Computed values

* RhNi3, (100) film, about 8 Å thick ({0001} on the underlying hexagonal axes): HSE06 calculated E<sub>g</sub> 0.00 eV
* AlZn<sub>2</sub>Cu<sub>5</sub>, thin film exposing the (100) face, film thickness ca. 7 Å, Miller indices {110} referred to the underlying tetragonal lattice: PBEsol calculated E<sub>g</sub> 0.00 eV